Computed values

r²SCAN+rVV10 run on P1 Pd1 Te1 (Pbcn) finished: volume = 22.2 Å³/atom
r²SCAN run on Pd13 Sb2 (P-1) finished: volume = 15.6 Å³/atom
r²SCAN run on K1 Na1 P2 Pt1 (Cmcm) finished: volume = 23.0 Å³/atom
r²SCAN run on Au1 La1 P2 Zn1 (P3m1) finished: volume = 20.8 Å³/atom